Calculated properties

1. (110) surface of molybdenum with a 2×1 superstructure of oxygen in threefold hollows at half-monolayer coverage, C atom (in C2H6N; bonded to 3 H and N; one of 2 alike) of reacted HfCp(NMe2)3 (split into C9H17HfN2 (on Mo and O) and C2H6N (on Mo)), adsorbate coverage of 0.89 per nm²: PBEsol ΔSCF on r2SCAN+rVV10 geometries (remark: its lab check passed, but had no case like this; other products may be lower) binding energy of the C 1s photoemission line (zero at the Fermi level, calibrated using one measured line) 285.18 eV
2. α-cristobalite SiO2(101) with 2.4 OSiMe3 and 2.4 OH per nm², C atom (in a molecule with no bond to the surface; bonded to H, N and C; one of 2 alike) of intact adsorbed pyridine, coverage 0.61 per nm²: PBEsol ΔSCF on r2SCAN+rVV10 geometries (remark: its lab check passed, but had no case like this; one of several forms of this termination) C 1s XPS binding energy referred to the vacuum level of the surface before adsorption and calibrated to a single measured peak 290.91 eV
3. Cl–Si(100)(2×1) with one Si–Cl bond per dimer atom, C atom (in C2H4; bonded to 2 H and C, and to Si of the surface; one of 2 alike) of reacted C2H4 (inserted into a surface Si-Si bond), adsorbate coverage of 0.85 per nm²: HSE06 ΔSCF on r2SCAN+rVV10 geometries (remark: other products may be lower) C 1s XPS binding energy referred to the vacuum level of the surface before adsorption and calibrated to a single measured peak 289.57 eV
4. uncovered (0001) face of ruthenium, C atom (bonded to 3 H and N; one of 6 alike) of intact adsorbed Al(NMe2)3, adsorbate coverage of 0.99 per nm²: r2SCAN ΔSCF on r2SCAN+rVV10 geometries (remark: its lab check passed, but had no case like this) binding energy of the C 1s photoemission line (zero at the Fermi level, calibrated using one measured line) 285.45 eV
5. Ir(111)-(2×2)-O (θ = 1/4, fcc sites), C atom (bonded to H, 2 C and Hf; one of 5 alike) of intact adsorbed HfCp(NMe2)3, adsorbate coverage of 0.98 per nm²: RPBE ΔSCF on r2SCAN+rVV10 geometries (remark: its lab check passed, but had no case like this) binding energy of the C 1s photoemission line (zero at the Fermi level, calibrated using one measured line) 284.53 eV
6. bare (010) surface of NiSi (space group Pnma, b < a and b < c), C atom (bonded to 3 H and Si; one of 3 alike) of intact adsorbed SiMe3(OMe), adsorbate coverage of 0.89 per nm²: RPBE ΔSCF on r2SCAN+rVV10 geometries (remark: its lab check passed, but had no case like this; the thin slab distorts; the surface is metastable, as it has a lower form) binding energy of the C 1s photoemission line (zero at the Fermi level, calibrated using one measured line) 284.59 eV
7. hydroxylated monoclinic HfO2(-111), with 2.3 terminal OH and 2.3 bridging OH per nm², C atom (in C9H17HfN2; bonded to H, 2 C and Hf; one of 5 alike) of the adsorbed product of the step O-H* + HfCp(NMe2)3 → O-Hf(C5H5)(NMe2)2* + HNMe2, coverage 0.76 per nm²: r2SCAN ΔSCF on r2SCAN+rVV10 geometries (remark: its lab check passed, but had no case like this; the product may have lower forms) C 1s XPS binding energy referred to the vacuum level of the surface before adsorption and calibrated to a single measured peak 289.61 eV
8. bare RuAl(110) surface, C atom (bonded to 3 H and N; one of 4 alike) of intact adsorbed SiH2(NMe2)2, adsorbate coverage of 1.00 per nm²: r2SCAN ΔSCF on r2SCAN+rVV10 geometries (remark: its lab check passed, but had no case like this; at best metastable, as a reacted form is lower) binding energy of the C 1s photoemission line (zero at the Fermi level, calibrated using one measured line) 285.12 eV
9. amorphous Al₂O₃ with a surface OH density of 7.2 nm⁻², C atom (bonded to 3 H and Al; one of 2 alike) of intact adsorbed AlHMe2, adsorbate coverage of 0.90 per nm²: HSE06 ΔSCF on r2SCAN+rVV10 geometries (remark: its lab check passed, but had no case like this; one small patch, and a learned potential made the glass; the surface is metastable, as it has a lower form; a bond of the surface opens) C 1s XPS binding energy referred to the vacuum level of the surface before adsorption and calibrated to a single measured peak 288.25 eV
10. amorphous InGaZnO₄ with a surface OH density of 6.9 nm⁻², C atom (bonded to 3 H and C; one of 4 alike) of intact adsorbed Si(OEt)4, adsorbate coverage of 0.86 per nm²: PBEsol ΔSCF on r2SCAN+rVV10 geometries (remark: its lab check passed, but had no case like this; one small patch, and a learned potential made the glass; the surface is metastable, as it has a lower form; partly dissociated, with a bond stretched by over 18%; a bond of the surface opens) C 1s XPS binding energy referred to the vacuum level of the surface before adsorption and calibrated to a single measured peak 289.38 eV
11. TiSi₂(001) (Strukturbericht C54, clean surface), C atom (bonded to O and 2 C) of intact adsorbed acetylacetone (enol), adsorbate coverage of 0.64 per nm²: PBEsol ΔSCF on r2SCAN+rVV10 geometries (remark: its lab check passed, but had no case like this; the thin slab distorts; the surface is metastable, as it has a lower form) binding energy of the C 1s photoemission line (zero at the Fermi level, calibrated using one measured line) 286.18 eV
12. bare AlN(101̄0) surface, C atom (in C2H6Al; bonded to 3 H and Al) of reacted AlMe3 (split into C2H6Al (on Al and N) and CH3 (on Al)), adsorbate coverage of 1.08 per nm²: PBEsol ΔSCF on r2SCAN+rVV10 geometries (remark: its lab check passed, but had no case like this; other products may be lower) C 1s XPS binding energy referred to the vacuum level of the surface before adsorption and calibrated to a single measured peak 288.74 eV
13. amorphous Si3N4 with 4.3 NH2 and 4.3 NH per nm², C atom (in C6O6W; bonded to O and W; 1.7 Å above the adsorbate-free surface's top heavy atom; one of 4 alike) of reacted W(CO)6 (inserted into a surface Si-N bond), coverage 0.86 per nm²: r2SCAN ΔSCF on r2SCAN+rVV10 geometries (remark: its lab check passed, but had no case like this; one small patch, and a learned potential made the glass; the surface is metastable, as it has a lower form; other products may be lower) C 1s XPS binding energy referred to the vacuum level of the surface before adsorption and calibrated to a single measured peak 290.38 eV
14. bare Cu(111), C atom (bonded to 3 H and Si; one of 3 alike) of intact adsorbed SiMe3Cl, coverage 1.14 per nm²: RPBE ΔSCF on r2SCAN+rVV10 geometries (remark: its lab check passed, but had no case like this; the hole is probably overscreened in this small cell) binding energy of the C 1s photoemission line (zero at the Fermi level, calibrated using one measured line) 284.45 eV